Compound & Case & Functional & Remark & BE(C 1s) relative to E$_{vac}$ of the surface prior to adsorption (single-line experimental calibration) [eV] \\
\hline
hydroxylated wurtzite ZnO(0001) with a bridging OH density of 5.6 × 10¹⁴ cm⁻² & C atom (in C6H15InN; bonded to 2 H, C and In) of the adsorbed product of the step O-H* + InMe2(dmp) → O-InMe(dmp)* + CH4 (dmp = 3-dimethylaminopropyl), coverage 0.92 per nm² & PBEsol ΔSCF on r2SCAN+rVV10 geometries & its lab check passed, but had no case like this; the slab has an unscreened polarization field; the slab's own field lowers the top's lines by roughly 0.2 eV against the substrate's; the product may have lower forms & 287.30 \\